Calculated properties

Within r²SCAN+SOC, the (311) surface of Pd (space group Fm-3m) (10.5 Å film) (remark: doubtful: it includes the strain energy of another functional's geometry) is found to have an E_surf of 1.8 J/m². Measurements on Pd (fcc, Fm-3m) find a mean surface energy of 2.1 J/m².